Calculated properties

| formula | system | method | Zn–O(carboxyl) bond length [Å] | r(Zn–N_amine) [Å] | shortest Zn–OH2 bond length [Å] | largest Zn–O_w bond distance [Å] |
|---|---|---|---|---|---|---|
| [Zn(C₅H₇NO₄)(H₂O)₃] in aqueous solution | trigonal bipyramidal, singlet, ligand bound by 1 amine N and 1 carboxyl O; ligand, in any protonation state: L-glutamate | B3LYP-D4/C-PCM with no outer waters | 2.067 | 2.071 | 2.022 | 2.157 |